WC gives a neutral interstitial O atom in GeSi₅ (P6̄m2, No. 187) (cell size N_atoms = 48) a theoretical largest gap near EF of 0.247 eV and a theoretical electronic gap between occupied and empty levels of 0.247 eV. evGW0@r2SCAN gives WMo₃SSe₇ (P3m1, No. 156) a theoretical largest gap near EF of 1.147 eV and a theoretical electronic gap between occupied and empty levels of 1.147 eV.